## clean ruthenium (0001) surface, reaction [C3H7O]* + HfCp(NMe2)3 → NMe2* + [C3H7O]Hf(C5H5)(NMe2)2 (HfCp(NMe2)3 = (cyclopentadienyl)tris(dimethylamido)hafnium) at a full inhibitor layer of isopropanol (bound by iPrOH → C3H7O* + ½ H2; 3.8 per nm²), 1.57 nm² surface unit cell
optB88-vdW//r2SCAN+rVV10 results
remark: not checked against measurements
energy change of reaction from isolated reactants to adsorbed products: -1.02 eV

## (001)-oriented monoclinic HfO2 after surface hydroxylation (7.6 × 10¹⁴ OH/cm² in bridging sites)
r2SCAN on r2SCAN+rVV10 geometries results
out-of-plane electronic dielectric constant at the center of a thin slab: 4.3

## amorphous In2O3, O atom (bonded to 4 In at 2.15 to 2.55 Å), defect-free, quenched sample 2
DFT-r2SCAN results
remark: such values missed their lab check; a learned potential made the glass
C_Q(¹⁷O): 2.70 MHz
electric-field-gradient (EFG) asymmetry η: 0.49

## amorphous multicomponent oxide with In, Ga and Zn cations in a mole ratio of 3:1:2, O atom (bonded to 3 In; to 2 In and 1 Zn without the defect; 2.41 Å from the defect) at an O vacancy (charge +2; the missing O was bonded to 4 In; nearest metals In at 2.0 Å, In at 2.3 Å, In at 2.4 Å, In at 2.4 Å and Ga at 3.3 Å)
DFT-r2SCAN results
remark: such values missed their lab check; a learned potential made the glass; includes a lasting rearrangement of the glass
C_Q(¹⁷O): 5.80 MHz
electric-field-gradient (EFG) asymmetry η: 0.43

## A15 AlMo3
LAK results
remark: not checked against measurements
ρ₀λ product (constant mean free path approximation): 14.0 ×10⁻¹⁶ Ω m²

## amorphous SiO2 with 4.1 OH per nm², reaction BuNH2 → C4H10N* + H* (by N-H scission, opening one of the surface's Si-O bonds; BuNH2 = butylamine), 1.45 nm² cell
optB88-vdW//r2SCAN+rVV10 results
remark: not checked against measurements; one patch of a glass that a learned potential made; the slab has a lower form
energy change of reaction from isolated reactants to adsorbed products: -0.65 eV

## SrTiO3 (perovskite, 4 f.u.) with N-for-O substitution (×2) and O vacancy (×1), minimum-energy configuration among those examined, symmetry P1, at zero applied stress
DD-PBE0 on r2SCAN+rVV10 geometries results
remark: not checked against measurements
computed band-gap energy: 2.91 eV

## gas-phase reaction ZrF4(py) → ZrF4 + pyridine, py: pyridine
ωB97M-V//PBE0-D3(BJ) results
remark: not checked against measurements
BDE_298: 102.0 kJ/mol
G(products) − G(reactants) at 298 K and 1 bar: 59 kJ/mol
G(products) − G(reactants) at 500 K and 1 bar: 27 kJ/mol
G(products) − G(reactants) at 700 K and 1 bar: -4 kJ/mol

## isolated neutral Mn–In atom pair, zero of energy at infinitely separated atoms, lowest electronic state obtained
scalar-relativistic MP2 results
remark: not checked against measurements
interatomic potential at 0.7 Å: 596.4 eV
interatomic potential at 0.8 Å: 359.6 eV
interatomic potential at 0.9 Å: 229.6 eV
interatomic potential at 1 Å: 151.1 eV
interatomic potential at 1.1 Å: 99.37 eV
interatomic potential at 1.2 Å: 64.18 eV

## bare TiN(100) surface, reaction RuCp2 → C10H9Ru* + H* (by C-H scission, with the H going to the surface's N; RuCp2 = bis(cyclopentadienyl)ruthenium) at a full inhibitor layer of ethanol (bound by EtOH → C2H5O* + ½ H2; 6.7 per nm²), less one molecule per cell,, 1.78 nm² supercell, gas pressure 10 Pa
transition-state theory on optB88-vdW//r2SCAN+rVV10 results
remark: not checked against measurements; a lower path may exist; its electronic state is in doubt; with estimated vibrations
Arrhenius parameter Ea for the rate constant from the adsorbed state at 250 °C: 2.42 eV
log10 of the forward rate constant from the adsorbed state (s⁻¹) at 250 °C: -10.6
log10 of the one-way (forward) rate per site in s⁻¹ at 250 °C, with no reverse reaction: -15.3

## free-standing (101) slab of tetragonal (P42/nmc) HfO2 with 6 cation layers, hkl for a 3.6 × 3.6 × 5.2 Å cell, adsorbate-free, 2 Hf → In substitution + 1 O vacancy per 45 Å² cell, In in cation layer 1 from the surface
r2SCAN+rVV10 results
remark: not checked against measurements; includes the doped film's leaving its phase; the k-mesh can miss a band edge
ionization potential (IP) at the face nearest the dopants: 7.02 eV
ionization energy I of the face farther from the dopants: 4.97 eV
electron affinity Eea of the film face nearer the dopant atoms: 4.22 eV
electron affinity Eea of the film face away from the dopants: 2.17 eV
computed band-gap energy (counting any surface states): 2.80 eV

## pre-reaction complex of the gas-phase protolysis BCl3 + HCOOH → BCl2OCHO + HCl, singlet spin state
PW6B95-D3(BJ)//ωB97X-D3(BJ) results
remark: not checked against measurements
enthalpy minus the summed enthalpies of the isolated reactants, all at 298 K: -34.8 kJ/mol

## amorphous multicomponent oxide with In, Ga and Zn cations in a mole ratio of 4:1:1, In atom (bonded to 6 O at 2.11 to 2.40 Å), non-defective cell, melt-quench realization 3
LAK on r2SCAN geometries results
remark: such values missed their lab check, which had only other elements; a learned potential made the glass
C_Q(¹¹⁵In): 80 MHz

## the reaction CH3CHC* → CH2CHC* + H* on N-terminated ε-TaN(10-11)
r2SCAN+rVV10//rev-vdW-DF2 results
remark: the same calculation in rev-vdW-DF2 missed its lab check
forward activation barrier from the adsorbed reactant: 0.65 eV

## tungsten disilicide (I4/mmm, tetragonal), freestanding 1.14-nm-thick (110)-oriented thin film, 5 atomic layers thick, [1-10] transport direction, T = 300 K
PBEsol + non-self-consistent spin-orbit coupling on rescaled r2SCAN geometries results
remark: not checked against measurements
ballistic conductance normalised to width: 6.26 G₀/nm
ballistic conductance normalised to cross-sectional area: 0.427 ×10¹⁵ S/m²
ballistic conductance per unit area normalised by its bulk value: 3.24
σ/σ_bulk in the constant relaxation time approximation with τ = τ_bulk: 1.55

## IGZO (P2/m, monoclinic), Mg substituting for Zn paired with F substituting for O, Ga and Zn ordered in rows, charge +1, on the O site with 1 Zn at 1.98 Å and 3 In at 2.15 to 2.17 Å, atom: O with 2 Ga at 1.89 Å, 1 Mg at 1.95 Å and 1 Zn at 2.40 Å, 2.0 Å from the defect
HSE06 ΔSCF on r2SCAN geometries results
remark: such values missed their lab check
O 1s core-level shift relative to the same site in the perfect crystal: 0.24 eV
ΔEB(O 1s) relative to the perfect-crystal O site average: 0.51 eV

## electron-impact cracking of PbF3 gas to PbF2⁺ + F + 2e⁻
B2GP-PLYP-D3(BJ)//ωB97X-D3(BJ) results
remark: not checked against measurements
thermochemical threshold at 0 K: 12.83 eV

## amorphous TiO2 with 4.1 OH per nm², reaction O-[C6H11]* + HfCl4 → O-HfCl3* + [C6H11]Cl at a full inhibitor layer of 3-hexyne (bound by hexyne + H* → C6H11*; 2.7 per nm²), 1.46 nm² cell, gas at 10 Pa
transition-state theory on optB88-vdW//r2SCAN+rVV10 results
remark: not checked against measurements; an unconfirmed saddle; one patch of a glass that a learned potential made; with estimated vibrations
log10 of the net turnover frequency in s⁻¹ at 150 °C, neglecting competing reactions: -10.9
log10 of the net turnover frequency in s⁻¹ at 250 °C, neglecting competing reactions: -6.3
log10 of the net turnover frequency in s⁻¹ at 350 °C, neglecting competing reactions: -3.2

## wurtzite CoO(0001) with 5.7 bridging OH per nm² (a model of native cobalt oxide), reaction Ru(tmm)(CO)3 → Ru(tmm)(CO)2* + CO (Ru(tmm)(CO)3 = tricarbonyl(trimethylenemethane)ruthenium), 1.40 nm² supercell, gas pressure 10 Pa
transition-state theory on optB88-vdW//r2SCAN+rVV10 results
remark: r2SCAN+rVV10 missed its lab check on sticking probabilities; a lower path may exist; this method nearly closes the oxide's gap
log10 of the net turnover frequency in s⁻¹ at 150 °C, neglecting competing reactions: -8.7
log10 of the net turnover frequency in s⁻¹ at 250 °C, neglecting competing reactions: -7.2
log10 of the net turnover frequency in s⁻¹ at 350 °C, neglecting competing reactions: -6.1
log10 of the net turnover frequency in s⁻¹ at 450 °C, neglecting competing reactions: -5.3

## reaction MoH2Cp2* → MoH2(cyclo[CCHCHCHCH])(Cp)* + H* on Mo(110) precovered with 4.6 H per nm², 1.75 nm² surface supercell
rev-vdW-DF2 results
remark: this method missed its lab check on clean surfaces' barriers; the clean surface's value is doubtful
change in apparent activation energy relative to the clean surface, both measured from the gas phase: 0.11 eV

## Pd atom occupying the N lattice site of a freestanding h-BN single layer
DFT-HSE06 results
remark: such values missed their lab check
trap level Et − Ev (0/+): 2.40 eV
ε(+1/0) vs. vacuum: -4.17 eV
trap level Et − Ev (-/0): 4.94 eV
ε(0/-1) vs. vacuum: -1.63 eV

## gaseous N,N'-dimethyl-2,4-pentanediimine (enamine) (Hnacnac), C atom (bonded to N and 2 C; C-N 1.30 Å, C-C 1.43 to 1.51 Å), isolated molecular species
PBEsol ΔSCF on r2SCAN+rVV10 geometries results
C 1s core-electron binding energy (CEBE) relative to vacuum after calibration to a single measured line: 290.76 eV
C 1s core-level shift with respect to C bound to 4 H atoms in gaseous CH4: -0.08 eV

## gas-phase reaction [AlMe2(SMe)]2 → 2 AlMe2(SMe)
a collision-limit estimate on ωB97M(2)//PBE0-D3(BJ) results
remark: not checked against measurements
upper-bound log10 k(p→∞) at 200 °C, with k in s⁻¹: 2.2
upper-bound log10 k(p→∞) at 300 °C, with k in s⁻¹: 5.5
upper-bound log10 k(p→∞) at 400 °C, with k in s⁻¹: 7.7

## m-ZrO2(-111) hydroxylated with 4.5 bridging OH nm⁻², H2O adsorbed on a full inhibitor layer of acetylacetone (enol) (bound by Hacac + OH* → C5H7O2* + H2O; 3.0 per nm²), 1.33 nm² surface unit cell
transition-state theory on ωB97M-V//r2SCAN+rVV10 results
remark: r2SCAN+rVV10 missed its lab check on layers' densities and losses
Ea(molecular desorption, 250 °C) in the Arrhenius rate law: 0.73 eV
150 °C rate constant for desorption as the intact molecule, as log10(k/s⁻¹): 8.0
250 °C rate constant for desorption as the intact molecule, as log10(k/s⁻¹): 9.6
350 °C rate constant for desorption as the intact molecule, as log10(k/s⁻¹): 10.8
450 °C rate constant for desorption as the intact molecule, as log10(k/s⁻¹): 11.6